Simulation summary

formula  space group  functional  result  experiment
Sr3Pd5Zn4  C2/m  r2SCAN  formation energy per atom -0.6 eV per atom  -
BeP2O6  P43212  PBE0  formation energy per atom -2.4 eV per atom  -
NaMnP  P4/nmm  HSE06  theoretical E_g (direct) 2.18 eV; density 3.08 g/cm³  density = 3.13 g/cm³ (Cu2Sb type, measured density)
Na6Ga5As5O3  R3m  r2SCAN  net spin moment 0.0 μB/atom  -
Na2Al2O(BO3)2  Cm  r²SCAN+rVV10  shear modulus 25.2 GPa; tensile modulus 62.8 GPa  -
NiB7P9  P3m1  r2SCAN  volume 12 Å³ per atom  -
Na2LiNi3O8  Pm  r²SCAN+U  volume 11 Å³ per atom  -
Ce4B7C9  Pmm2  r2SCAN  formation energy per atom -0.4 eV per atom  -